Computed values

Compound	System	Method	Remark	Calculated mean energy of the minority-spin Nb d level in the gap (above the valence band edge) [eV]	Calculated bottom of the minority-spin Nb d level in the gap (above the valence band edge) [eV]	Calculated top of the minority-spin Nb d level in the gap (above the valence band edge) [eV]	Filling of the minority-spin Nb d level in the gap [%]	Share on Nb of the minority-spin Nb d level in the gap [%]
HfS2 (P-3m1) with Nb on 11.1% of the Hf sites (1.7×10²¹ cm⁻³)	bulk layered crystal, periodic array of neutral dopants, at the undoped r2SCAN+rVV10 lattice, no spin-orbit coupling	HSE06 on r2SCAN+rVV10 geometries	not checked against measurements; its carriers are neither clearly free nor bound	1.86	1.81	1.92	0.0	36